| compound | symmetry | functional | rms vibrational amplitude of La in the a direction at 298 K [Å] | r.m.s. amplitude of vibration of lanthanum parallel to the b axis at 298 K [Å] | root-mean-square displacement of lanthanum along the c axis at 298 K [Å] | rms vibrational amplitude of N in the a direction at 298 K [Å] | r.m.s. amplitude of vibration of nitrogen parallel to the b axis at 298 K [Å] | root-mean-square displacement of nitrogen along the c axis at 298 K [Å] |
|---|---|---|---|---|---|---|---|---|
| La4N2Te2S | C2/m | r2SCAN+rVV10 | 0.086 | 0.083 | 0.087 | 0.088 | 0.091 | 0.097 |